Compound	Symmetry	System	Functional	Density of states within about 0.4 eV of the Fermi energy [states/eV per atom]
Ga2CuTi6	P-62m	-	optB86b-vdW	1.208
Au4GeSb3	Pm-3m	In substituting for Au (next to 6 Sb), 1 in 16	AM05	0.432